Within r2SCAN, Nb1 Si4 Zr4 [Pnma] is found to have a shear modulus G of 92 GPa and a modulus of elasticity of 230 GPa.
Ge1 O6 Pb2 [P321] was studied in r2SCAN, where its shear modulus G equals 68 GPa and its modulus of elasticity equals 178 GPa.
Al1 Ca2 Zn1 [Pmc21] was studied in r2SCAN, where its shear modulus G equals 19 GPa and its modulus of elasticity equals 49 GPa.
Within r2SCAN+rVV10, In2Ga7AlAs10 [P1] is found to have a shear modulus G of 42 GPa and a modulus of elasticity of 105 GPa.
Within r2SCAN+rVV10, Al4 As5 Ga1 [Cmc21] is found to have a shear modulus G of 45 GPa and a modulus of elasticity of 112 GPa.
Within r2SCAN+rVV10, B1 Y1 [R-3m] is found to have a shear modulus G of 31 GPa and a modulus of elasticity of 83 GPa.
Within r2SCAN, Pt1 Sn1 Tb2 [P21/m] is found to have a shear modulus G of 37 GPa and a modulus of elasticity of 96 GPa.
Within r2SCAN, ReOs3Ir3 [P63/m] is found to have a shear modulus G of 231 GPa and a modulus of elasticity of 583 GPa.
Ga5 La1 Pb1 [P4/nmm] was studied in PBEsol, where its shear modulus G equals 22 GPa and its modulus of elasticity equals 57 GPa.
Within r2SCAN, As5 Ni6 Te3 [P-3m1] is found to have a shear modulus G of 19 GPa and a modulus of elasticity of 49 GPa.
Bi2 Pd3 Pt3 Si1 [P-62m] was studied in LDA, where its shear modulus G equals 10 GPa and its modulus of elasticity equals 30 GPa.
Al2 Ge3 P8 Zn3 [I-43m] was studied in r2SCAN+rVV10, where its shear modulus G equals 51 GPa and its modulus of elasticity equals 126 GPa.
As3 Cu1 Ge2 [Cc] was studied in r2SCAN, where its shear modulus G equals 43 GPa and its modulus of elasticity equals 107 GPa.
Within r2SCAN, Al1 Zn1 [R-3m] is found to have a shear modulus G of 29 GPa and a modulus of elasticity of 78 GPa.
Within r2SCAN+D4, Se1 Ta2 [P4/nmm] is found to have a shear modulus G of 44 GPa and a modulus of elasticity of 111 GPa.
Ag1 Al1 P2 S6 [C2] was studied in r2SCAN+rVV10, where its shear modulus G equals 20 GPa and its modulus of elasticity equals 51 GPa.
Within r2SCAN, B3 Ni2 Pt1 [Cmcm] is found to have a shear modulus G of 62 GPa and a modulus of elasticity of 174 GPa.
Within r2SCAN+rVV10, Ag1 Ca7 Cl4 Cu6 O12 [P1] is found to have a shear modulus G of 43 GPa and a modulus of elasticity of 111 GPa.
Within r2SCAN, Hf9 N24 Ta7 [P2] is found to have a shear modulus G of 121 GPa and a modulus of elasticity of 312 GPa.
Li1 Sc3 Zn4 [Im-3m] was studied in r2SCAN, where its shear modulus G equals 48 GPa and its modulus of elasticity equals 117 GPa.
Ca1 Cu1 F1 S1 [P4/nmm] was studied in r2SCAN, where its shear modulus G equals 41 GPa and its modulus of elasticity equals 105 GPa.
Within r2SCAN+rVV10, GaGe2As [I-42d] is found to have a shear modulus G of 46 GPa and a modulus of elasticity of 113 GPa.
C5 Ti2 V4 [C2/m] was studied in r2SCAN, where its shear modulus G equals 177 GPa and its modulus of elasticity equals 425 GPa.
Co3 Fe1 Si4 [R3] was studied in r2SCAN, where its shear modulus G equals 137 GPa and its modulus of elasticity equals 341 GPa.
Li2Ni2Mo3O12 [C2/c] was studied in r2SCAN+U, where its shear modulus G equals 22 GPa and its modulus of elasticity equals 60 GPa.
Within r2SCAN, In7 Lu6 Pd16 [Fm-3m] is found to have a shear modulus G of 36 GPa and a modulus of elasticity of 98 GPa.
La3 Pd4 Zn7 [C2/m] was studied in r2SCAN, where its shear modulus G equals 22 GPa and its modulus of elasticity equals 62 GPa.
Within r2SCAN, Ac1 Be2 Pd3 [P6/mmm] is found to have a shear modulus G of 57 GPa and a modulus of elasticity of 148 GPa.
Within r2SCAN, Co4 Ge2 Nb1 Si2 Zr2 [Immm] is found to have a shear modulus G of 115 GPa and a modulus of elasticity of 283 GPa.
CdSiN2 [Pna21] was studied in r2SCAN+rVV10, where its shear modulus G equals 96 GPa and its modulus of elasticity equals 248 GPa.
Within r2SCAN+U+rVV10, CuGa3O5 [P21/m] is found to have a shear modulus G of 69 GPa and a modulus of elasticity of 183 GPa.
Fe2 Mo1 O12 W2 [Pbcn] was studied in r2SCAN+U, where its shear modulus G equals 30 GPa and its modulus of elasticity equals 70 GPa.